First-principles data

formula	space group	case	theory	remark	result
an antiparallel bilayer of HfS2 in AbC AcB stacking	-	at +2% biaxial strain, sites lettered from the bottom, anions in capitals	rev-vdW-DF2 in Quantum ESPRESSO on VASP's geometries	not checked against measurements	potential step ΔV (upper minus lower vacuum) 25.6 mV
bare α-Al2O3 (0001) substrate	-	C atom (in CH3; bonded to 3 H, and to Al of the surface) of reacted SiMe3(OMe) (split into C3H9OSi (on Al and O) and CH3 (on Al)), θ = 0.73 nm⁻²	r2SCAN on r2SCAN+rVV10 geometries	other products may be lower	ground-state QTAIM charge of C -0.67 e; atoms-in-molecules (AIM) charge on C with the core vacancy present and its charge counted -1.33 e; increase in the adsorbate's Bader electron population with the core hole (an overestimate of the charge transfer) 0.16
amorphous In-Ga-Zn-O (In:Ga:Zn = 2:1:3)	-	O atom (bonded to 1 Ga and 2 Zn; 2.95 Å from the defect) at an O vacancy holding two H (charge 0; as two H on metals; the missing O was bonded to 1 In, 1 Ga and 2 Zn; nearest metals Ga at 1.9 Å, Zn at 2.1 Å, Zn at 2.1 Å, In at 2.4 Å and Zn at 3.3 Å)	DFT (r2SCAN)	not checked against measurements; a learned potential made the glass; with the core hole its sign may differ	initial-state O 1s core-level binding energy shift relative to the O average in the defect-free film 0.30 eV; change in the atom's initial-state O 1s binding energy on introducing the defect -0.06 eV
Ba2Pd intermetallic	Pnma, no. 62	r2SCAN-relaxed structure, b < a < c	r2SCAN + SOC + Boltzmann transport with a constant mean free path	not checked against measurements	transverse Lorentz-force magnetoresistance Δρ/ρ (mean over three axes, B × MFP = 100 T nm) 3.4 %; transverse Lorentz-force magnetoresistance Δρ/ρ (mean over three axes, B × MFP = 1000 T nm) 86 %; relative resistivity change from orbital motion in a longitudinal magnetic field, averaged over three axes at Bℓ = 100 T nm 1.1 %; relative resistivity change from orbital motion in a longitudinal magnetic field, averaged over three axes at Bℓ = 1000 T nm 19 %
the (11-23)[1-100] symmetric tilt grain boundary in hcp Os	-	-	DFT (PBEsol)	the same calculation in r2SCAN missed its lab check	σGB (grain boundary energy) 2.448 J/m^2
tungstenite (WS2)	P6_3/mmc, no. 194	substitutional Pb impurity at the W site	r2SCAN+rVV10 with HSE06 band edges	such peaks were too low in GaN	peak photon energy emitted if hole capture by the -2 charge state is radiative 1.00 eV
the gas-phase dissociative ionization e⁻ + CoHCl → CoH + Cl⁺ + 2 e⁻	-	-	B2GP-PLYP-D3(BJ)//ωB97X-D3(BJ)	not checked against measurements; spin-contaminated; an electronic state is unsure	0 K thermochemical limit for the reaction 17.35 eV
gas-phase protolysis Mo(CH2CHCH2)Cp(CO)2 + CH3OH → Mo(CH2CHCH2)(CH3O)(CO)2 + CpH	-	-	r2SCAN-D4//ωB97X-D3(BJ)	the same calculation in ωB97M-V missed its lab check on transition metals' reaction enthalpies	ΔrH(298 K) 126.2 kJ/mol
the reaction SiH4* → SiH3* + H* on Co/Si-terminated CoSi(100)	-	-	harmonic transition-state theory on r2SCAN+rVV10//rev-vdW-DF2	the same calculation in rev-vdW-DF2 missed its lab check on barriers; the saddle has no imaginary mode on a rigid slab; it probably has a faster way to split; the saddle is mainly another motion than the bond's breaking; the slab's lower magnetic state isn't used	log10 of the forward rate coefficient in s⁻¹ at 200 °C 11.1; log10 of the forward rate coefficient in s⁻¹ at 300 °C 11.4; log10 of the forward rate coefficient in s⁻¹ at 400 °C 11.6; log10 kb (s⁻¹ per site, unit coverages) at 300 °C 7.8; base-10 logarithm of the reactive sticking coefficient at 300 °C 0.0
amorphous SiBCN with 8% H (modelled as Si28B24N54C8H10)	-	reaction Si-C + HF → Si-F + H-C of one molecule with one Si-C bond, mean over 3 typical bonds	rev-vdW-DF2 on r2SCAN+rVV10 geometries	the same calculation in r2SCAN+rVV10 missed its lab check on reaction energies; the glass is a bond-switching model; this glass's gap and easiest reactions may be those of defects; many such bonds gave no path	reaction energy relative to the gas-phase molecule and the pristine glass (negative = exothermic) -0.08 eV
N + Kr system (two neutral atoms in free space)	-	minimum-energy electronic state among those found	scalar-relativistic r2SCAN	-	highest occupied molecular orbital energy at a separation of 0.4 Å -4.02 eV; highest occupied molecular orbital energy at a separation of 0.45 Å -3.44 eV; highest occupied molecular orbital energy at a separation of 0.5 Å -3.45 eV; highest occupied molecular orbital energy at a separation of 0.6 Å -4.39 eV; highest occupied molecular orbital energy at a separation of 0.7 Å -4.19 eV; highest occupied molecular orbital energy at a separation of 0.8 Å -3.89 eV
Pt2Al3 intermetallic	P-3m1, no. 164	off-center N on the Pt site	RPBE	not checked against measurements	E_f − E_f,min for N sites, Pt-rich limit bounded by zero native defect formation energy 0.46 eV; E_f − E_f,min for N sites, Al-rich limit bounded by zero native defect formation energy 0.00 eV; ΔEf relative to the most stable N site (midpoint chemical potentials) 0.00 eV
gas-phase dissociative ionization e⁻ + nPrNH2 → C2H5 + CH2NH2⁺ + 2 e⁻	-	parent molecule: propylamine	PBE0-D3(BJ)//ωB97X-D3(BJ)	-	0 K thermochemical limit for the reaction 9.66 eV
Ga2O3 in the amorphous state	-	Ga atom (bonded to 6 O; to 5 O without the defect; 3.21 Å from the defect) at interstitial H (charge -1; as a hydroxyl; nearest metals Ga at 2.2 Å, Ga at 2.7 Å, Ga at 3.0 Å, Ga at 3.2 Å and Ga at 3.3 Å)	HSE06 on r2SCAN geometries	such values missed their lab check; a learned potential made the glass; metals trap two of the electrons, and in HSE06 such forms are almost never as stable as charge +1; includes a lasting rearrangement of the glass	⁷¹Ga C_Q -10.0 MHz
tetragonal (P42/nmc) HfO2 with Ca on 3.12% of the cation sites and compensating vacancies on 1.56% of the O sites	-	clamped to the polar phase's (001) plane at -2% biaxial strain, in its own lowest orientation, one quasi-random Hf31CaO63 cell	r2SCAN+rVV10	-	CN_eff(Ca) 6.7; average bond length of Ca 2.297 Å; CN_eff(Hf) 6.8; average bond length of Hf 2.129 Å; CN_eff(O) 3.4; average bond length of O 2.132 Å
the reaction cyclo[C(CH2CH2)CH(O)CHCHCHCH]* → cyclo[C(CHCH2)CH(O)CHCHCHCH]* + H* on Ru(10-15)	-	-	optB88-vdW//rev-vdW-DF2	the same calculation in rev-vdW-DF2 missed its lab check	ETS − EIS, with the adsorbed reactant as initial state 0.50 eV